Computed values

| Compound | Case | Functional | Result |
|---|---|---|---|
| the reactant complex of the gas-phase reaction HfCl4 + cyclo[NHSiH2NHSiH2] → Hf(cyclo[NSiH2NHSiH2])Cl3 + HCl | singlet; second reactant: a molecular model of a silazane ring of two Si; surface modeled: silicon nitride | ωB97X-D3(BJ) | total Hirshfeld charge on the first reactant's atoms -0.18 e |
| reactant adduct in the vapor-phase protolysis step RhCl₃ + HI → RhCl₂I + HCl | singlet | ωB97X-D3(BJ) | total Hirshfeld charge on the first reactant's atoms -0.25 e |
| the reactant complex of the gas-phase oxidative addition Ru(PhEt) + HI → RuH(PhEt)I | triplet; PhEt: ethylbenzene | ωB97X-D3(BJ) | total Hirshfeld charge on the first reactant's atoms -0.11 e; net spin population on the first reactant's atoms 1.88 |
| the reactant complex of the gas-phase reaction Zr(N(CH3)2)4 + cyclo[NHSiH2NHSiH2] → Zr(cyclo[NSiH2NHSiH2])(N(CH3)2)3 + HN(CH3)2 | singlet; second reactant: a molecular model of a silazane ring of two Si; surface modeled: silicon nitride | ωB97X-D3(BJ) | total Hirshfeld charge on the first reactant's atoms 0.08 e |
| product-side complex on the gas-phase ligand-exchange pathway from MoOCl$_4$ + AlH$_3$ to MoH(O)Cl$_3$ + AlH$_2$Cl | S = 0 | ωB97X-V | total Hirshfeld charge on the first reactant's atoms -0.17 e |
| product complex of the gas-phase ligand exchange Ni(acac)2 + AlH3 → NiH(acac) + AlH2(acac) | triplet; acac: acetylacetonate | ωB97X-D3(BJ) | total Hirshfeld charge on the first reactant's atoms 0.09 e; net spin population on the first reactant's atoms 1.77 |
| entrance-channel complex of the gas-phase Ru(C$_6$H$_6$) + NH$_3$ → RuH(C$_6$H$_6$)(NH$_2$) oxidative addition | S = 1 | ωB97X-D3(BJ) | total Hirshfeld charge on the first reactant's atoms -0.19 e; net spin population on the first reactant's atoms 1.93 |
| reactant complex of the gas-phase oxidative addition Ru(PhEt) + NH3 → RuH(PhEt)(NH2) | triplet; PhEt: ethylbenzene | ωB97X-D3(BJ) | total Hirshfeld charge on the first reactant's atoms -0.18 e; net spin population on the first reactant's atoms 1.93 |
| the reactant complex of the gas-phase protolysis RhCl3 + HCOOH → Rh(HCOO)Cl2 + HCl | singlet | ωB97X-D3(BJ) | total Hirshfeld charge on the first reactant's atoms -0.13 e |
| reactant adduct in the vapor-phase protolysis step RhCl₃ + CH₃OH → Rh(CH₃O)Cl₂ + HCl | singlet | ωB97X-D3(BJ) | total Hirshfeld charge on the first reactant's atoms -0.18 e |
| reactant complex of the gas-phase oxidative addition MoCp(CO)(NO) + CH3CH2I → Mo(C2H5)CpI(CO)(NO) | S = 0 | ωB97X-D3(BJ) | total Hirshfeld charge on the first reactant's atoms -0.21 e |
| reactant-complex minimum on the gas-phase potential energy surface for HN(CH$_3$)$_2$ + cyclo[NHSiH$_2$NHSiH$_2$] → CH$_3$N(CH$_3$)SiH$_2$NHSiH$_2$NH$_2$ | singlet; second reactant: a molecular model of a silazane ring of two Si; surface modeled: silicon nitride | ωB97X-D3(BJ) | total Hirshfeld charge on the first reactant's atoms 0.23 e |
| gas-phase ligand-exchange intermediate (reactants MoOF$_4$ + Al(CH$_3$)$_3$, products MoO(CH$_3$)F$_3$ + Al(CH$_3$)$_2$F) | singlet, both breaking and forming bonds present | ωB97X-V | total Hirshfeld charge on the first reactant's atoms 0.04 e |
| entrance-channel complex of the gas-phase Ru(C$_6$H$_6$) + HI → RuH(C$_6$H$_6$)I oxidative addition | S = 1 | ωB97X-D3(BJ) | total Hirshfeld charge on the first reactant's atoms -0.11 e; net spin population on the first reactant's atoms 1.88 |